| Crystal | Case | Functional | Remark | Result |
|---|---|---|---|---|
| amorphous HfO2 with 6.7 F per nm² | tricarbonyl(trimethylenemethane)ruthenium adsorbed on a full inhibitor layer of aniline (bound by aniline → aniline*; 3.3 per nm²), less one molecule per cell,, 1.19 nm² cell | transition-state theory on optB88-vdW//r2SCAN+rVV10 | not checked against measurements; one patch of a glass that a learned potential made; the slab has a lower form; with estimated vibrations | kB T² d ln k_des/dT for molecular desorption at 250 °C 0.84 eV; 150 °C rate constant for desorption as the intact molecule, as log10(k/s⁻¹) 7.5; 250 °C rate constant for desorption as the intact molecule, as log10(k/s⁻¹) 9.4; 350 °C rate constant for desorption as the intact molecule, as log10(k/s⁻¹) 10.7 |
| TiN(100) (clean surface) | MoCl5 adsorbed on a full inhibitor layer of methanesulfonic acid (bound by MeSO3H → CH3SO3* + ½ H2; 5.6 per nm²), less one molecule per cell,, simulation cell cross-section 1.78 nm² | transition-state theory on optB88-vdW//r2SCAN+rVV10 | not checked against measurements; each molecule is taken to wait as the bound ion; the adsorbed precursor is ionized, so this holds only at about one per cell; with estimated vibrations | kB T² d ln k_des/dT for molecular desorption at 400 °C 1.29 eV; 250 °C rate constant for desorption as the intact molecule, as log10(k/s⁻¹) 4.4; 400 °C rate constant for desorption as the intact molecule, as log10(k/s⁻¹) 7.2; 550 °C rate constant for desorption as the intact molecule, as log10(k/s⁻¹) 8.9 |